DFT results

At the r2SCAN+rVV10 with HSE06 band edges level, the point defect Sn_{Sb} in kermesite (antimony oxysulfide) (P-1) (2i site at (0.33, 0.85, 0.59)) (remark: further charges may be stable) shows an emission FWHM at 300 K for electron capture in charge state 0 of 0.43 eV.
According to r2SCAN+rVV10, rhombohedral Br3K6O (R-3c) has a calculated energy gap of 0.61 eV.